First-principles data

Task: estimate the DFT (PBEsol) result for the B2 CoFe(110) surface (space group Pm-3m) (11.9 Å film).
Answer: vacuum work function 5.02 eV

Task: estimate the r²SCAN+rVV10 result for the Ge3C(10-10) surface (space group P6_3mc) (6.2 Å film).
Answer: vacuum work function 4.71 eV

Q: What does DFT (PBEsol) give for an ultrathin sheet of VSnSe2S2?
A: The vacuum work function is 5.55 eV.

Task: estimate the r2SCAN meta-GGA result for the PdNiGeSi(100) surface (space group Pmn2_1) (6.7 Å film).
Answer: vacuum work function 4.58 eV

Task: estimate the PW91 result for the Li2AuNiO4(100) surface (space group I-4m2) (6.5 Å film).
Answer: vacuum work function 4.81 eV

Task: estimate the DFT (PBEsol) result for a thin (110)-oriented layer of ordered CoGa0.5Al0.5 (about 8 Å thick).
Answer: vacuum work function 4.95 eV

Q: What does revPBE give for the (010) surface of FeB-type YNi (space group Pnma) (6.1 Å film)?
A: The vacuum work function is 3.37 eV.

Task: estimate the r2SCAN meta-GGA result for the (10-11) surface of Ag4Al (space group R-3m) (5.0 Å film).
Answer: vacuum work function 4.31 eV

Q: What does revPBE+D3(BJ) give for the Ag2In(11-20) surface (space group R3m) (9.1 Å film)?
A: The vacuum work function is 3.90 eV.

Task: estimate the DFT-LDA result for an ultrathin sheet of ZrTe2 (zirconium(IV) telluride) (space group P-3m1) (3 layers).
Answer: vacuum work function 5.14 eV

Q: What does PBE+D3 give for an ultrathin sheet of ZnIn2S4 (indium zinc sulfide) (remark: doubtful)?
A: The vacuum work function is 6.56 eV.

Q: What does DFT (PBE) give for the ordered Ta0.5Nb0.5Ru(110) surface (space group P4/mmm) (6.5 Å film)?
A: The vacuum work function is 4.53 eV.

Task: estimate the DFT (PBE) result for the WMoN(110) surface (space group Imma) (7.4 Å film).
Answer: vacuum work function 4.28 eV

Q: What does r²SCAN+rVV10 give for the W2MoSi6(001) surface (space group C222) (19.9 Å film)?
A: The vacuum work function is 4.24 eV.

Q: What does DFT (PBE) give for the SiAl2(10-10) surface (space group P-3m1) (22.2 Å film)?
A: The vacuum work function is 4.19 eV.

Q: What does DFT (PBE) give for the (111) surface of Sc (space group Fm-3m) (8.1 Å film)?
A: The vacuum work function is 3.63 eV.
In the lab, Sc (hcp, P63/mmc) shows a work function of 3.5 eV.